First-principles data

Within r²SCAN, ZrZnSb2 [P4/mmm] is found to have a volume-normalised absorption cross-section of a small spherical particle in water over 400–700 nm of 14 μm²/μm³ and a volume-normalised absorption cross-section of a small spherical particle in water over 700–1350 nm of 4.3 μm²/μm³.

As2 Mg1 Ni3 [C2/m] was studied in r²SCAN, where its spectral width of the hyperbolic regime equals 0.00 eV and its average interband ε₂ between 800 and 2500 nm equals 37.

Within r²SCAN, Cu2 In1 Mg2 [C2/m] is found to have an elastic constant C$_{11}$ of 89.9 GPa, an elastic constant C$_{12}$ of 47.4 GPa, an elastic constant C$_{13}$ of 60.5 GPa, an elastic constant C$_{22}$ of 149 GPa, an elastic constant C$_{23}$ of 60.6 GPa and an elastic constant C$_{33}$ of 103 GPa.

In1 La2 Pd4 Zn3 [P$\bar{4}$m2] was studied in r²SCAN, where its spectral width of the hyperbolic regime equals 0.00 eV and its average interband ε₂ between 800 and 2500 nm equals 44.

Ag2 Rb2 Sn1 Te4 [Fmm2] was studied in HSE, where its calculated electronic band gap equals 1.11 eV.

vulcanite copper(II) telluride [Pmmn] was studied in r2SCAN+rVV10, where its elastic constant C$_{11}$ equals 44.3 GPa, its elastic constant C$_{12}$ equals 31.6 GPa, its elastic constant C$_{13}$ equals 14.2 GPa, its elastic constant C$_{22}$ equals 92.6 GPa, its elastic constant C$_{23}$ equals 19.5 GPa and its elastic constant C$_{33}$ equals 31.5 GPa.

Within r²SCAN, Cu3Co3Se8 [R-3m] is found to have an imaginary part of the interband dielectric function at 0.5 eV of 34, an imaginary part of the interband dielectric function at 0.75 eV of 30, an imaginary part of the interband dielectric function at 1 eV of 15, an imaginary part of the interband dielectric function at 1.25 eV of 14, an imaginary part of the interband dielectric function at 1.5 eV of 19 and an imaginary part of the interband dielectric function at 2 eV of 16.

Cr3 Fe1 Zr2 [Amm2] was studied in r²SCAN, where its ω$_{p}$ equals 1.89 eV, its RMS Fermi velocity equals 1.58 ×10⁵ m/s, its resistivity–mean free path product (ρλ) equals 23.8 ×10⁻¹⁶ Ω m², its smallest principal plasma frequency equals 1.57 eV, its ω$_{p}$,max equals 2.14 eV and its electrical resistivity times electron mean free path (ρ·λ) for transport along the best axis equals 19.9 ×10⁻¹⁶ Ω m².

Within r²SCAN, Ba1 Ge1 Si1 [Pmmm] is found to have an imaginary part of the interband dielectric function at 3 eV of 14 and an imaginary part of the interband dielectric function at 5 eV of 8.5.

Within r2SCAN+rVV10, Br4 Hf1 I2 Tl2 [C2/m] is found to have a density-of-states mass of conduction electrons of 2.7 m_e, an effective conduction band density of states (300 K) of 1.1e+20 per cm³, an energy difference between the first and second conduction bands of 0.00 eV, a hole effective mass m$_{p}$* of 1.6 m_e, a hole density-of-states effective mass of 4.7 m_e and an effective density of states in the valence band at 300 K of 2.5e+20 per cm³.

Cu1 S4 Sc1 Ti1 [Imma] was studied in r²SCAN, where its average Cu Bader charge equals 0.64 e, its average Sc Bader charge equals 1.85 e, its average Ti Bader charge equals 1.86 e and its average S Bader charge equals -1.09 e.

La2CdIn5 [I4/mmm] was studied in r²SCAN, where its optical reflectivity R at 450 nm equals 68 %, its optical reflectivity R at 550 nm equals 73 %, its optical reflectivity R at 633 nm equals 75 % and its optical reflectivity R at 650 nm equals 75 %.

Cs2Pb2SeS2 [C2/m] was studied in r2SCAN+rVV10 shifted to the HSE06 gap, where its zero-frequency electronic refractive index equals 2.60, its ε$_{inf}$ equals 6.75, its optical constant n at 589 nm equals 3.05, its long-wavelength refractive-index anisotropy equals 0.301, its birefringence at 589 nm equals 0.801 and its photon energy hν at the 1 per micron onset of direct absorption equals 1.59 eV.

Ca3 Fe2 O6 [I4/mmm] was studied in r2SCAN+U, where its density-of-states mass of conduction electrons equals 1.3 m_e, its effective conduction band density of states (300 K) equals 3.9e+19 per cm³, its energy difference from the first conduction band to the next with the same spin equals 0.22 eV, its hole effective mass m$_{p}$* equals 1.4 m_e, its hole density-of-states effective mass equals 5.4 m_e and its effective density of states in the valence band at 300 K equals 3.1e+20 per cm³.

Within r2SCAN+rVV10, Mn2VSe6 [C2/m] (remark: metallic, and in good metals electrons carry most of the heat) is found to have a K/μ of 2.38, a longitudinal acoustic velocity of 3.20 km s⁻¹, a shear wave velocity of 1.66 km s⁻¹, an average speed of sound of 1.86 km s⁻¹, a Debye temperature θ$_{D}$ of 199 K and a lower limit of lattice thermal conductivity of 0.47 W/mK.

CaPt2Al [P63/mmc] was studied in r²SCAN, where its mean atomic volume equals 19.2 Å³/atom.